orthorhombic Ga2Al5N7 (space group Imm2, No. 44)
functional: MACE-MPA-0 (machine-learned potential)
incompressibility: 186 GPa

monoclinic NiC2N2Se2 (space group C2/m, No. 12)
functional: r2SCAN+rVV10
incompressibility: 27 GPa

tetragonal Fe4Co3 (space group I4/mmm, No. 139)
functional: EAM (force field)
incompressibility: 185 GPa

rhombohedral NaAg3ZrSe3S (space group R3m, No. 160)
functional: MACE-MPA-0 (machine-learned potential)
incompressibility: 30 GPa

CoNi2Au3Sn6 (space group C2/m)
functional: DFT (PBEsol)
incompressibility: 116 GPa

orthorhombic Zn2InPN4 (space group Pmn21, No. 31)
functional: PET-MAD-S 1.6 (machine-learned potential)
incompressibility: 175 GPa

rhombohedral HgB2SnO6 (space group R-3, No. 148)
functional: DFT (PBEsol)
incompressibility: 139 GPa

hexagonal NbPd3 (space group P63/mmc, No. 194)
functional: DFT (PBEsol)
incompressibility: 225 GPa

YMoN3 (space group P21/m)
functional: PET-OMat-S (machine-learned potential)
incompressibility: 118 GPa

W2Cr2CN3 (space group P-6m2)
functional: hybrid DFT (HSE06)
incompressibility: 389 GPa

tetragonal LaIn6 (space group P4/nbm, No. 125)
functional: MACE-MPA-0 (machine-learned potential)
incompressibility: 46 GPa

Ca3PClBr2 (space group P4/mmm)
functional: DFT (PBEsol)
incompressibility: 41 GPa